{"compound": "Ge5C3", "space_group": "No. 215", "method": "DFT-PBEsol", "shear modulus (Hill average) [GPa]": 99.04, "Young's modulus (Hill average) [GPa]": 238.7, "elastic constant C11 [GPa]": 234.4, "elastic constant C12 [GPa]": 85.07, "elastic constant C44 [GPa]": 119.7, "Poisson's ratio (Hill average)": 0.205}
{"compound": "HfMoTiN3", "space_group": "P3m1", "method": "DFT-PBEsol", "density of states within about 0.2 eV of the Fermi level [states/eV per atom]": 0.505}